Computed values

formula, system, theory, remark, energy relative to the rock salt phase [meV per formula unit]
zinc blende AlN with Be on 25% of the cation sites and Zr on 25% of the cation sites, "stress-free, one quasi-random Al24Be12Zr12N48 cell", DFT-LDA, not checked against measurements, -12.8